DFT results

At the PBEsol level, Al2GaSb3 in P3m1, no. 156 (pressurized to 2 GPa) shows a ΔV/V_0 of -3.401 %.
According to PBE+D3(BJ), SnBi2Sb2Te7 in P-3m1 (at 0.5 GPa) has a ΔV/V_0 of -1.158 %.